When a sheet of SiSe2 (P-4m2) (2 layers) is calculated with r²SCAN+D3(BJ), the valence band maximum below the vacuum level is 5.08 eV.
We ran HSE06+D3 on a two-dimensional crystal of ordered In0.25Ga0.75Te0.5Se0.5 (Cm) (2 layers) (remark: doubtful) and found that its valence band maximum below the vacuum level is 5.79 eV.